Computed values

Au at the Σ7 (321)[-111] symmetric tilt grain boundary in bcc Mo (substituting for Mo 2.0 Å from the boundary plane, one solute atom per 0.93 nm²) was studied in r2SCAN (remark: this method missed its lab check), where its solute segregation energy, referenced to a substitutional site in bulk Mo (negative values favour segregation) equals -0.75 eV.